Calculated properties

low-density a-InGaZnO4 (ρ = 4.75 g/cm³), In atom (bonded to 5 O at 2.10 to 2.14 Å), quenched, defect-free, sample ID 2 by HSE06 on r²SCAN geometries (remark: such values missed their lab check, which had only other elements; a learned potential made the glass) → quadrupole coupling C_Q of ¹¹⁵In 182 MHz
amorphous InZnO_x (In/Zn = 1/1), In atom (bonded to 6 O; to 5 O without the defect; 2.91 Å from the defect) at interstitial H (charge +1; as a hydroxyl; nearest metals In at 2.5 Å, In at 2.6 Å, In at 2.9 Å, In at 3.2 Å and Zn at 3.2 Å) by HSE06 on r²SCAN geometries (remark: such values missed their lab check, which had only other elements; a learned potential made the glass; includes a lasting rearrangement of the glass) → quadrupole coupling C_Q of ¹¹⁵In -252 MHz